Computed values

compound & symmetry & system & method & remark & calculated bandgap energy [eV] & experimental value \\
\hline
simple hexagonal germanium & - & - & HSE03 & - & 0.00 & - \\
V3Fe & Pm-3n & - & optB86b-vdW & - & 0.00 & - \\
Zn3Cd3SSe5 & P3m1 & - & HSE & - & 1.65 & - \\
Na2AuCoO4 & Pm & under 4 GPa & HSE & - & 3.47 & - \\
NOBrF4 & I4cm & under 1 GPa & PBEsol+D3(BJ) & - & 1.46 & - \\
Zr2Ta3NbN2 & P4mm & (001) biaxial strain, ε = +0.8% & r2SCAN+SOC & - & 0.00 & - \\
Zn5S3Se2 & R3m & - & r2SCANh & - & 2.64 & - \\
BaIr2Ga5 & Immm & - & optPBE-vdW & - & 0.00 & - \\
CuNCO & P21/m & -0.75% biaxial strain in the (001) plane & TASK & - & 3.78 & - \\
BaPbSc4O8 & Pm & - & LDA & - & 3.76 & - \\
cubic SrSnO3 & Pm-3m & - & HSE & doubtful: two programs disagree under PBEsol & 3.16 & SrSnO3 (Pnma): band gap = 4.16 eV \\
Be3ZnTe3S & Imm2 & Cm site ordering, fraction of unlike pairs = 42% & GLLB-SC & - & 2.70 & - \\